DFT results

## Mg4Cd6SeS3Te6 (C2)
SevenNet-0 (machine-learned potential) results
transverse sound velocity v_t of the polycrystalline aggregate: 1.645 km/s
Debye temperature Θ_D from the average sound velocity: 174.4 K

## Al6PAs2Sb3 (Cm)
MACE-MPA-0 (machine-learned potential) results
transverse sound velocity v_t of the polycrystalline aggregate: 2.794 km/s
Debye temperature Θ_D from the average sound velocity: 314.7 K

## Ta3Nb2Au (Cmmm)
SevenNet-l3i5 (machine-learned potential) results
transverse sound velocity v_t of the polycrystalline aggregate: 1.310 km/s
Debye temperature Θ_D from the average sound velocity: 168.5 K

## Cs3K3TeS2Se3 (R3)
r²SCAN results
transverse sound velocity v_t of the polycrystalline aggregate: 1.479 km/s
Debye temperature Θ_D from the average sound velocity: 143.1 K

## MgLa2PtO6 (P21/c)
PBEsol results
transverse sound velocity v_t of the polycrystalline aggregate: 2.859 km/s
Debye temperature Θ_D from the average sound velocity: 412.7 K

## TaV2Ni6Zn3 (Cmmm)
r²SCAN results
transverse sound velocity v_t of the polycrystalline aggregate: 3.009 km/s
Debye temperature Θ_D from the average sound velocity: 437.4 K

## K2RbAg3O6 (P2/m)
SevenNet-l3i5 (machine-learned potential) results
transverse sound velocity v_t of the polycrystalline aggregate: 1.868 km/s
Debye temperature Θ_D from the average sound velocity: 239.0 K

## Cu4Ge2Se5S (P1)
SevenNet-0+D3(BJ) (machine-learned potential) results
transverse sound velocity v_t of the polycrystalline aggregate: 1.633 km/s
Debye temperature Θ_D from the average sound velocity: 200.5 K

## MgZn5GeO8 (Immm)
MACE-MPA-0 (machine-learned potential) results
transverse sound velocity v_t of the polycrystalline aggregate: 3.138 km/s
Debye temperature Θ_D from the average sound velocity: 475.5 K

## CrZn4 (I4/m)
PBEsol results
transverse sound velocity v_t of the polycrystalline aggregate: 2.131 km/s
Debye temperature Θ_D from the average sound velocity: 296.8 K

## Cd2Zn4S2Te3Se (Cm)
PET-MAD-S 1.6 (machine-learned potential) results
transverse sound velocity v_t of the polycrystalline aggregate: 2.071 km/s
Debye temperature Θ_D from the average sound velocity: 231.5 K

## Na3Li2SbO5 (Cm)
MACE-MPA-0 (machine-learned potential) results
transverse sound velocity v_t of the polycrystalline aggregate: 3.355 km/s
Debye temperature Θ_D from the average sound velocity: 476.9 K

## Cs3KNa2P3H3 (R3)
PET-MAD-S 1.6+D3(BJ) (machine-learned potential) results
transverse sound velocity v_t of the polycrystalline aggregate: 1.897 km/s
Debye temperature Θ_D from the average sound velocity: 207.7 K

## Pb8S2Te5Se (P2/m)
GFN1-xTB (tight binding) results
transverse sound velocity v_t of the polycrystalline aggregate: 2.327 km/s
Debye temperature Θ_D from the average sound velocity: 255.6 K

## Y2Zr2BiSb (Cmcm)
PET-OMat-S (machine-learned potential) results
transverse sound velocity v_t of the polycrystalline aggregate: 2.247 km/s
Debye temperature Θ_D from the average sound velocity: 251.8 K

## Ba4Zn2As2BiSb (Pm)
SevenNet-0 (machine-learned potential) results
transverse sound velocity v_t of the polycrystalline aggregate: 1.462 km/s
Debye temperature Θ_D from the average sound velocity: 146.3 K

## MgCd3TeSe3 (R3m)
MACE-MPA-0+D3(BJ) (machine-learned potential) results
transverse sound velocity v_t of the polycrystalline aggregate: 1.581 km/s
Debye temperature Θ_D from the average sound velocity: 171.4 K

## Cd2Hg4Se5S (P1)
MACE-MPA-0+D3(BJ) (machine-learned potential) results
transverse sound velocity v_t of the polycrystalline aggregate: 1.233 km/s
Debye temperature Θ_D from the average sound velocity: 135.4 K

## MgAs2 (Pna21)
PBEsol results
transverse sound velocity v_t of the polycrystalline aggregate: 2.132 km/s
Debye temperature Θ_D from the average sound velocity: 238.1 K

## SrLaCu2Ga12 (I4/mmm)
SevenNet-l3i5 (machine-learned potential) results
transverse sound velocity v_t of the polycrystalline aggregate: 1.526 km/s
Debye temperature Θ_D from the average sound velocity: 191.4 K

## La3Ni4InGa (Cm)
PET-OMat-S (machine-learned potential) results
transverse sound velocity v_t of the polycrystalline aggregate: 1.618 km/s
Debye temperature Θ_D from the average sound velocity: 198.1 K

## Li4Sc3InTe8 (C2/m)
PBEsol results
transverse sound velocity v_t of the polycrystalline aggregate: 2.143 km/s
Debye temperature Θ_D from the average sound velocity: 242.8 K

## Fe5Pt3Pd2 (P4/mmm)
PBEsol results
transverse sound velocity v_t of the polycrystalline aggregate: 2.790 km/s
Debye temperature Θ_D from the average sound velocity: 391.0 K

## BaSrSH2 (C2/m)
r²SCAN results
transverse sound velocity v_t of the polycrystalline aggregate: 2.571 km/s
Debye temperature Θ_D from the average sound velocity: 296.4 K

## La2Y2PtCu3 (Pmm2)
r²SCAN results
transverse sound velocity v_t of the polycrystalline aggregate: 1.607 km/s
Debye temperature Θ_D from the average sound velocity: 188.3 K

## Ta2MoW2CrN6 (C2/m)
PET-OMat-S (machine-learned potential) results
transverse sound velocity v_t of the polycrystalline aggregate: 4.006 km/s
Debye temperature Θ_D from the average sound velocity: 612.2 K

## GeCr2VSeS5 (P1)
MACE-MPA-0 (machine-learned potential) results
transverse sound velocity v_t of the polycrystalline aggregate: 2.866 km/s
Debye temperature Θ_D from the average sound velocity: 360.3 K

## Hf8NiGe3 (P422)
MACE-MPA-0 (machine-learned potential) results
transverse sound velocity v_t of the polycrystalline aggregate: 2.334 km/s
Debye temperature Θ_D from the average sound velocity: 289.8 K

## Ca3HfSn2N6 (C2/m)
SevenNet-0 (machine-learned potential) results
transverse sound velocity v_t of the polycrystalline aggregate: 3.171 km/s
Debye temperature Θ_D from the average sound velocity: 444.1 K

## Al4Co4Ni4Cu3Ag (Immm)
MACE-MPA-0 (machine-learned potential) results
transverse sound velocity v_t of the polycrystalline aggregate: 2.943 km/s
Debye temperature Θ_D from the average sound velocity: 428.5 K

## Ti3Fe5RuSi2Ge (Cm)
PET-OMat-S+D3(BJ) (machine-learned potential) results
transverse sound velocity v_t of the polycrystalline aggregate: 4.357 km/s
Debye temperature Θ_D from the average sound velocity: 634.9 K

## Ga4SiGeSe2 (I-4)
MACE-MPA-0 (machine-learned potential) results
transverse sound velocity v_t of the polycrystalline aggregate: 2.079 km/s
Debye temperature Θ_D from the average sound velocity: 240.1 K